Calculated properties

crystal	space group	case	theory	remark	result
triclinic Sr₄GeSiB₄O₁₄	P1	-	r²SCAN	-	V/N 12 Å³ per atom
monoclinic W₆O₁₅N	P2/m	-	r²SCAN	-	ρ 7.67 g/cm³; ΔE vs. competing phases 33 meV atom⁻¹; cohesive energy 6.47 eV atom⁻¹; density of states at the Fermi level 0.22 per eV per atom
RaAg2GeS4	I222	-	HSE	-	calculated bandgap 1.8 eV
AlTi4N5	I4/mmm	-	r²SCAN	-	line resistivity at 8 nm linewidth and 300 K (square cross-section, r2SCAN) 26.7 μΩ·cm
tetragonal ZnLiGe₂N₄	I-4	-	r²SCAN+rVV10	-	plasma energy along the a direction 1.59 eV; plasma frequency along the b axis 1.59 eV; c-axis plasma energy ħω_p 1.59 eV; max. eigenvalue of the ωp tensor 1.59 eV
orthorhombic LaAsO	Cmcm	-	GGA-PBEsol	-	compression modulus 75 GPa
cubic CdCa₃O₄	Pm-3m	-	r²SCAN	-	compression modulus 123 GPa
KSrTiTaO6	F-43m	-	r²SCAN	-	calculated minimum vertical gap between the valence and conduction bands 2.33 eV
rhombohedral SnCdBaP₂	R-3m	(0001) surface	r²SCAN	-	specific surface energy 0.2 J/m2
rhombohedral Sb₂O₃F₃	R32	-	r²SCAN	-	optical transmission window width above the lowest-energy plasmon 1.76 eV; spectral bandwidth of optical hyperbolicity 0.20 eV; C*ab 49; perceptual lightness L* 34; a* 41; CIELAB b* 28
triclinic Mo₂VTiCu₂O₁₂	P1	-	HSE	-	calculated bandgap 0.0 eV
monoclinic Ta₂Ti₄C₅	C2/m	-	r²SCAN	-	V/N 11 Å³ per atom
orthorhombic RuZrY	Pnma	-	GGA-PBEsol	-	V/N 21 Å³ per atom
ZnSc12N13	I4/m	-	r²SCAN	-	rigidity modulus 145 GPa; E 354 GPa
orthorhombic PHF₄	P2₁2₁2₁	-	r²SCAN+rVV10	-	calculated bandgap 8.3 eV
tetragonal SnK₂Te₅	I4/mcm	temperature: 300	r²SCAN	-	c-axis κ_lat at room temperature from first-principles Boltzmann transport (r²SCAN) 0.90 W/(m·K)
tetragonal IrRh₃Sc₄	P4/mmm	-	r²SCAN	-	rigidity modulus 65 GPa; E 171 GPa
rhombohedral TaSnS₂	R-3m	-	r²SCAN	-	compression modulus 67 GPa
tetragonal ordered Ge₀.₂₅Si₀.₇₅	I-42d	-	DD-r²SCANH with spin-orbit coupling	-	DD-r2SCANH minimum direct gap minus fundamental gap 0.09 eV
tetragonal Cr₃O₄	I4₁/amd	-	r²SCAN+U	the magnetic order is undecided	largest local moment 3.02 μ_B; magnetization 0.00 T
monoclinic Be₂MgSe₃	Cc	temperature: 300, grain: 20	r²SCAN+rVV10	-	c-axis κ_lat at room temperature from first-principles Boltzmann transport (r²SCAN) 19.31 W/(m·K)
rhombohedral ZnHg₂Cu₄	R-3	(01-12) surface	r²SCAN	-	specific surface energy 1.0 J/m2
orthorhombic MgB₄	Pnma	-	MPB, on r²SCAN with the gap of HSE06	-	smallest centre-to-centre separation of a waveguide pair at λ = 1550 nm 1024 nm
orthorhombic Zn₃Ni₄Sc₄Li₃Sb₇	Imm2	gap: HSE06, wavelength: 193, thickness: 500	r²SCAN with independent particles and HSE06's gap, at long wavelengths	-	zero-frequency IPA refractive index n(0) 4.12; static birefringence Δn (IPA) 0.014